Calculated properties

Within r2SCAN+rVV10, the reaction In-O + NH3 → In-NH2 + H-O of one molecule with one In-O bond in InGaZnO4 glass (at one 2.13 Å bond picked as typical, with the attacked In bonded to 5 O, and the leaving O to 1 Ga, 2 Zn and 1 In at angles of 110°, 114° and 116° to the bond, with the molecule beside it, before it reacts) (remark: a learned potential made the glass; other bonds change too) is found to have a Bader charge of the attacked In of 1.92 e, a Bader charge of the leaving O of -1.26 e, a Bader charge of the molecule's N of -1.38 e and a Bader charge of the transferred H of 0.46 e.